formula  symmetry  method  remark  energy of mixing from CsFe2P2 and CsFe2Sb2 in the I4/mmm structure [meV/atom]
ordered CsFe2Sb1.5P0.5  Amm2, No. 38  HISS  doubtful: it includes the strain energy of another functional's geometry  2.815
Cs2Fe4SbP3  Amm2  r2SCAN  doubtful: the cell and its end members may not have kept one structure  77.95
CsFe2SbP  Cmcm, No. 63  HISS  doubtful: it includes the strain energy of another functional's geometry  -101.9